Computed values

1. rhombohedral SrZr3O6 in R32, #155: MACE-MPA-0 (machine-learned potential) ΔH_f -3.08 eV/atom
2. orthorhombic RuCoPtNi in Pmmm, #47: MACE-MPA-0 (machine-learned potential) ΔH_f 0.08 eV/atom